Formula  Space group  Method  Result
ordered In₀.₂Ga₀.₈Sb  Cm  SevenNet-l3i5 (machine-learned potential)  formation energy from the elements -0.13 eV per atom
Cd₂InAsO₂  I4/mmm  DFT-PBEsol  theoretical band gap Eg 0.00 eV